formula & symmetry & method & lowest optical phonon at the zone centre (negative if imaginary) [cm⁻¹] & mean electronic relative permittivity & long-wavelength refractive index (mean over directions) & birefringence (extraordinary less ordinary index) \\
\hline
K3LuV2O8 & P-3m1 & r²SCAN & 34.82 & 3.226 & 1.796 & -0.017 \\